crystal; case; method; remark; result
Ru(acac)3 on Ru(10-15); acac: acetylacetonate; rev-vdW-DF2; this method missed its lab check; "adsorption energy (negative values indicate binding) -5.60 eV; ΔE_f [Ru(s), CH₄(g), H₂O(g), H₂(g) reference] 11.47 eV"
RuO₂H⁺ (rearranged) + H + 2e⁻ channel in the electron ionization of gas-phase RuO₂H₂; -; B2GP-PLYP-D3(BJ)//ωB97X-D3(BJ); not checked against measurements; thermodynamic threshold energy at 0 K 12.29 eV